{"compound": "tetragonal CLaMgTi2", "space_group": "P4/mmm", "method": "DFT (PBEsol)", "mean atomic volume [Å³ per atom]": 19}
{"compound": "Sr3Sc2O5Se", "space_group": "P4/mmm", "method": "DFT (PBEsol)", "mean atomic volume [Å³ per atom]": 16}
{"compound": "cubic GaNb6Pt", "space_group": "Pm-3", "method": "DFT (PBEsol)", "mean atomic volume [Å³ per atom]": 17}
{"compound": "monoclinic BrTeTl3", "space_group": "C2/m", "system": "(100) plane strained biaxially by +3%", "method": "WC", "mean atomic volume [Å³ per atom]": 36}
{"compound": "ZrGaAl2", "space_group": "I4/mmm", "method": "MACE-MPA-0 (machine-learned potential)", "mean atomic volume [Å³ per atom]": 17}
{"compound": "WPt5", "space_group": "P-62m", "system": "+2% uniaxial strain along [1-100]", "method": "OFR2", "mean atomic volume [Å³ per atom]": 15}
{"compound": "tetragonal BCaKN2", "space_group": "I-4m2", "method": "PET-OMAD-S (machine-learned potential)", "mean atomic volume [Å³ per atom]": 20}
{"compound": "tetragonal Al2AuZr", "space_group": "P4/mmm", "method": "OFR2", "mean atomic volume [Å³ per atom]": 17}
{"compound": "tetragonal Cd4S3Se", "space_group": "I4/mmm", "method": "mBEEF", "mean atomic volume [Å³ per atom]": 21}
{"compound": "orthorhombic HfNb2Si6", "space_group": "C222", "method": "HSEsol", "mean atomic volume [Å³ per atom]": 15}
{"compound": "RbTlAu2Te2", "space_group": "C2/m", "method": "DFT (PBEsol)", "mean atomic volume [Å³ per atom]": 31}
{"compound": "orthorhombic La3PS2", "space_group": "Immm", "method": "SevenNet-l3i5 (machine-learned potential)", "mean atomic volume [Å³ per atom]": 26}